First-principles data

* La4As3Se (P2/c), neutral V_La (next to 4 As and 2 Se), periodic cell with 32 atoms: PBEsol density of states within about 0.4 eV of the Fermi level 0.207 states/eV per atom
* strontium palladium arsenide Sr2Pd4As3 (I-4m2): HSE06 density of states within about 0.4 eV of the Fermi level 0.299 states/eV per atom
* scandium rhodium silicide ScRh3Si7 (R-3c): optB88-vdW density of states within about 0.4 eV of the Fermi level 0.233 states/eV per atom
* V-Al compound V5Al4 (I4/mmm), Ta_V (next to 6 Al and 6 V), substituted fraction x = 1/15: r2SCAN+SOC density of states within about 0.4 eV of the Fermi level 0.601 states/eV per atom
* Ca3PtGa3Sn2 (P31m), Bi substituting for Sn, 1 in 6: mBEEF density of states within about 0.4 eV of the Fermi level 0.308 states/eV per atom
* Nb5Ge (Cmmm): r2SCAN density of states within about 0.4 eV of the Fermi level 0.811 states/eV per atom
* scandium sulfide Sc3S4 (P-1): r2SCAN density of states within about 0.4 eV of the Fermi level 0.304 states/eV per atom
* Sr2Zn3Ga4Si (P-4m2), neutral Zn vacancy (5-fold site), 30-atom cell: HISS density of states within about 0.4 eV of the Fermi level 0.290 states/eV per atom
* La-Ru-Ga compound La4RuGa2 (P1), neutral Ru_La (site 4 of 8), periodic cell with 28 atoms: optB88-vdW (remark: doubtful: a reported test of magnetic order or of stability may not show what is said of it) density of states within about 0.4 eV of the Fermi level 0.855 states/eV per atom
* YZr3N4 (Cmmm), neutral N vacancy (next to 1 Y and 5 Zr), 32-atom cell: HISS density of states within about 0.4 eV of the Fermi level 0.227 states/eV per atom
* Ca-Ag-In compound Ca2AgIn8 (P4/mmm), neutral V_Ag, periodic cell with 44 atoms: PBEsol density of states within about 0.4 eV of the Fermi level 0.449 states/eV per atom
* Pt-Pd-Al compound Pt4Pd3Al (I4/mmm), neutral Al_Pd (next to 4 Pd and 8 Pt), periodic cell with 32 atoms: PBEsol density of states within about 0.4 eV of the Fermi level 0.836 states/eV per atom
* Ta-Mo compound Ta3Mo5 (R3m), neutral V_Ta (next to 4 Mo and 4 Ta), periodic cell with 32 atoms: rVV10 density of states within about 0.4 eV of the Fermi level 0.682 states/eV per atom
* La-Fe-Al compound LaFeAl11 (P-1), neutral V_Al (next to 8 Al and 1 Fe), periodic cell with 26 atoms: HISS density of states within about 0.4 eV of the Fermi level 0.337 states/eV per atom
* RuPdZnGa (F-43m), neutral Ru-on-Zn antisite, 32-atom cell: SG4 density of states within about 0.4 eV of the Fermi level 0.492 states/eV per atom
* HfGa2-type TiAl2, Ag_Ti, substituted fraction x = 1/8: r2SCAN density of states within about 0.4 eV of the Fermi level 0.418 states/eV per atom